According to HSE06 hybrid DFT, I₆PaTl in C2/m, monoclinic has a calculated monolayer band gap of 2.53 eV. According to HSE06 hybrid DFT, CuI₂O₂Sr₂ in I4/mmm, tetragonal has a calculated monolayer band gap of 2.30 eV. According to r²SCAN+rVV10, Ba2NiRh in R3m has a calculated monolayer band gap of 0.00 eV. According to r²SCAN+rVV10, Br₄Ce in C2/m, monoclinic has a calculated monolayer band gap of 1.22 eV and a calculated lowest single-layer direct bandgap of 1.23 eV. According to HSE06 hybrid DFT, NaCl·H₂O in Pmma, orthorhombic has a calculated monolayer band gap of 4.74 eV. According to HSE06 hybrid DFT, C₁₇H₁₁NdO₁₁ in P1̄, triclinic (remark: 4f levels left out) has a calculated monolayer band gap of 4.09 eV. According to HSE06 hybrid DFT, O₅V₂ in Pnma, orthorhombic has a calculated monolayer band gap of 3.74 eV. According to r²SCAN+rVV10, CScY in P3m1, trigonal has a calculated monolayer band gap of 0.00 eV. At the HSE06 hybrid DFT level, ClErH₂O₂ in P2₁/m, monoclinic (remark: 4f levels left out) shows a calculated monolayer band gap of 5.81 eV. According to HSE06 hybrid DFT, Br₄NaSb in C2/c, monoclinic has a calculated monolayer band gap of 3.57 eV. According to r²SCAN+rVV10, CdI₂ in R3̄m, rhombohedral has a calculated monolayer band gap of 2.91 eV, a calculated lowest single-layer direct bandgap of 3.13 eV and a calculated single-layer band gap including spin-orbit interaction of 2.60 eV. According to HSE06 hybrid DFT, BaFSbSe₂ in P1̄, triclinic has a calculated monolayer band gap of 2.19 eV.